{"compound": "H3PO4-facilitated water attack on cluster-modeled SiCN (Si(NH2)3-NHSi(CH3)3) with Si-N bond rupture in an aqueous medium", "system": "3 further explicit waters, etchant at 1 mol/L, associative path", "method": "r²SCAN-D4/SMD//B3LYP-D4", "remark": "this method missed its lab check; the change with temperature is unreliable; probably overstates the barrier, as another protonated group would leave first; another of the molecules may react from a side branch more easily; rough, as its top isn't a saddle; ωB97M-V's Si-N barriers are far below those from measured etch rates", "common logarithm of the transition-state theory (TST) rate per bond per second in 1 molar etchant at 80 °C": 6.8, "common logarithm of the transition-state theory (TST) rate per bond per second in 1 molar etchant at 160 °C": 8.3}
{"compound": "breaking of the silicon-oxygen (Si-O) bond of Si(CF3)(OH)2-OSiH3, a cluster model of a low-k film or a silane monolayer, by HF plus H3O⁺ in water", "system": "3 further explicit waters, etchant at 1 mol/L, its parts already together, associative path", "method": "r²SCAN-D4/SMD//B3LYP-D4", "remark": "this method missed its lab check; the change with temperature is unreliable", "lg(k/s⁻¹) per bond from Eyring theory at 80 °C and c(preassociated etchant) = 1 mol/L": 5.6}
{"compound": "oxidation of the Ge–Ge bond in the Ge model cluster GeH2(GeH3)-GeH3 by aqueous H2O2", "system": "4 further explicit waters, etchant at 1 mol/L, one-step oxidation", "method": "ωB97M-V/C-PCM//B3LYP-D4", "remark": "this method missed its lab check; the change with temperature is unreliable; ωB97M-V's barriers for Ge and SiGe are far above those from measured etch rates", "common logarithm of the transition-state theory (TST) rate per bond per second in 1 molar etchant at 80 °C": -13.5}
{"compound": "cleavage of the Si-C bond in Si(OH)3-C6H5 by aqueous OH⁻, a cluster model for as-deposited and plasma-treated low-k dielectrics", "system": "3 further explicit waters, etchant at 1 mol/L, associative path", "method": "r²SCAN-D4/SMD//B3LYP-D4", "remark": "this method missed its lab check; the change with temperature is unreliable; B3LYP-D4 and ωB97M-V disagree, so the saddle may be misplaced", "common logarithm of the transition-state theory (TST) rate per bond per second in 1 molar etchant at 80 °C": -5.0}
{"compound": "HF-induced cleavage of the Si-C bond of SiF3-C2H5 in water (cluster model of an as-deposited or plasma-treated low-k film)", "system": "3 further explicit waters, etchant at 1 mol/L, associative path", "method": "LC-ωPBE-D3(BJ)/SMD//B3LYP-D4", "remark": "this method missed its lab check; the change with temperature is unreliable", "common logarithm of the transition-state theory (TST) rate per bond per second in 1 molar etchant at 80 °C": -8.8}
{"compound": "cleavage of the Sn–O bond in the tin-oxo resist model cluster Sn(CH3)(OH)2-OSn(OH)2CH3 by aqueous HBr", "system": "3 further explicit waters, etchant at 1 mol/L, its parts already together, a path on which the metal first binds the new group", "method": "r²SCAN-D4/SMD//B3LYP-D4", "remark": "this method missed its lab check; the change with temperature is unreliable; the metal has fewer neighbors than in many solids, so may react far more easily than its film; the metal may hold too few waters; ωB97M-V's barriers on metals are below measured ones; forms with a further bridge, which can be much lower, were left out", "lg(k/s⁻¹) per bond from Eyring theory at 80 °C and c(preassociated etchant) = 1 mol/L": 9.6}
{"compound": "aqueous-phase reaction Si(CH2CH2CF3)(OH)2-OSiH3 + HF breaking the Si-O bond (cluster model of a low-k film or silane monolayer)", "system": "3 further explicit waters, etchant at 1 mol/L, associative path", "method": "LC-ωPBE-D3(BJ)/SMD//B3LYP-D4", "remark": "this method missed its lab check; the change with temperature is unreliable", "common logarithm of the transition-state theory (TST) rate per bond per second in 1 molar etchant at 80 °C": 1.4}
{"compound": "cleavage of the Si–O bond by aqueous H2PO4⁻ in the Si(OSiH3)3-OSiH3 cluster model of SiO2", "system": "3 further explicit waters, etchant at 1 mol/L, associative path", "method": "ωB97M-V/C-PCM//B3LYP-D4", "remark": "this method missed its lab check; the change with temperature is unreliable", "common logarithm of the transition-state theory (TST) rate per bond per second in 1 molar etchant at 80 °C": 1.7, "common logarithm of the transition-state theory (TST) rate per bond per second in 1 molar etchant at 160 °C": 1.6}
{"compound": "Si–N scission by H3PO4(aq) at Si(NH2)2-NH in cyclo-Si(NH2)2NH(SiH2NH)3 (Si3N4 cluster model)", "system": "3 further explicit waters, etchant at 1 mol/L, associative path", "method": "ωB97M-V/C-PCM//B3LYP-D4", "remark": "this method missed its lab check; the change with temperature is unreliable; ωB97M-V's Si-N barriers are far below those from measured etch rates", "common logarithm of the transition-state theory (TST) rate per bond per second in 1 molar etchant at 80 °C": 6.5, "common logarithm of the transition-state theory (TST) rate per bond per second in 1 molar etchant at 160 °C": 5.7}
{"compound": "H3O⁺ acid hydrolysis of the Si-H bond in Si(SiH3)F2-H in aqueous solution (Si cluster model)", "system": "3 further explicit waters, etchant at 1 mol/L, associative path", "method": "DLPNO-CCSD(T)/CBS//B3LYP-D4 plus ωB97M-V/SMD solvation", "remark": "this method missed its lab check; the change with temperature is unreliable; probably too high, as the hydronium must stay beside the bond", "common logarithm of the transition-state theory (TST) rate per bond per second in 1 molar etchant at 80 °C": -5.6, "common logarithm of the transition-state theory (TST) rate per bond per second in 1 molar etchant at 160 °C": -4.1}
{"compound": "the aqueous cleavage of the Si-F bond of Si(OH)3-F by water", "system": "1 further explicit water, in pure water, associative path", "method": "DLPNO-CCSD(T)/CBS//B3LYP-D4 plus ωB97M-V/SMD solvation", "remark": "this method missed its lab check; the change with temperature is unreliable", "log10 of the reaction rate per bond in 1/s from the Eyring equation for pure water at 80 °C": -4.3, "log10 of the reaction rate per bond in 1/s from the Eyring equation for pure water at 160 °C": -2.6}
{"compound": "the aqueous oxidation of the Si-Ge bond of Si(GeH3)(OH)F-GeH3 (a cluster model of SiGe) by HO2⁻", "system": "3 further explicit waters, etchant at 1 mol/L, multistep oxidation", "method": "ωB97M-V/C-PCM//B3LYP-D4", "remark": "this method missed its lab check; the change with temperature is unreliable; ωB97M-V's barriers for Ge and SiGe are far above those from measured etch rates", "common logarithm of the transition-state theory (TST) rate per bond per second in 1 molar etchant at 80 °C": 6.5}